First-principles data

GGA-PBEsol run on Ba6GaSb2 (P-62m, no. 189) finished: E_form = -0.68 eV atom⁻¹
SevenNet-0 (machine-learned potential) run on Y2Sc2Cu4O4TeSe3 (I4mm, no. 107) finished: E_form = -1.87 eV atom⁻¹